When a P_Si-V_O pair in alpha-quartz silica (charge 0, spin 1/2, about C1 symmetry, nucleus: O with 2 Si at 1.61 to 1.64 Å, 1.64 Å from the atom with the most spin, the higher in isotropic coupling's size of 2 such) is calculated with HSE06 hybrid DFT, the isotropic ¹⁷O hyperfine constant A_iso is -48.5 MHz, the electron–nuclear dipolar coupling constant T for ¹⁷O (A∥ = A_iso + 2T) is -12.6 MHz, the eQV_zz/h at the ¹⁷O nucleus is -4.61 MHz, the EFG asymmetry parameter η is 0.47, the Voronoi atomic spin population ρ is 0.076 electrons and the PAW-sphere s spin population of the atom is 0.006 electrons.

We ran DD-RSH-CAM on a Pb_Ga center in CuAu-I Ga₀.₅Al₀.₅As (an ordered alloy) (remark: this method missed its lab check on levels) and found that its photoluminescence linewidth at room temperature for recombination of a valence-band hole with the defect in charge state 0 is 0.25 eV.

We ran LAK ΔSCF on r²SCAN geometries on a Zn atom (neighbours O at 1.90, 2.11, 2.12, 2.14 and 2.18 Å; nearest metal Ga at 2.82 Å) in amorphous form of InGaZnO₄ (defect-free, quenched sample 2) (remark: not checked against measurements; a learned potential made the glass) and found that its ΔEB(Zn 2p) with respect to the pristine-film Zn average is 0.03 eV.

We ran r2SCAN meta-GGA on substitutional Mn on the Ru site at the Σ3 (111)[11̄0] symmetric tilt grain boundary of CsCl-type RuAl (one solute atom per 0.62 nm²) (remark: not checked against measurements) and found that its segregation energy at the most stable site, relative to a substitutional site in bulk RuAl (negative = favorable segregation) is -0.05 eV.